| crystal | symmetry | case | theory | remark | substitution energy [eV] |
|---|---|---|---|---|---|
| Ca2MgCu4Si3 | C222 | La substituting for Ca, 1 in 6 | PBEsol | - | -0.74 |
| In4Al4P7As | Pm | Ge substituting for In (site 3 of 4), 1 in 8 | vdW-DF-cx | doubtful: it includes the strain energy of another functional's geometry | 0.98 |
| monoclinic Sn₅Ge₃Si₄ | Pm | In replacing Sn (In_Sn) (site 5 of 5), 1 of 10 replaced | HSE06 | - | 0.22 |
| rhombohedral CaScS₂ | R3̄m | Mg replacing Ca (Mg_Ca), 1 of 7 replaced | TPSS | doubtful: it includes the strain energy of another functional's geometry | 1.73 |
| w-BN | P6₃mc | F replacing N (F_N), 1 of 36 replaced | r2SCAN | - | 7.02 |
| rhombohedral In₃Se₄ | R3̄m | S replacing Se (S_Se) (3-fold site), 1 of 16 replaced | PET-MAD-S 1.6 (machine-learned potential) | doubtful: it includes the strain energy of another functional's geometry | -0.11 |
| hexagonal ZrIrSn | P6̄2c | Ga replacing Sn (Ga_Sn), 1 of 12 replaced | r2SCAN-L | doubtful: it includes the strain energy of another functional's geometry | -0.32 |
| zinc-blende BeS | - | Te replacing Be (Te_Be), 1 of 27 replaced | r2SCAN | - | 6.92 |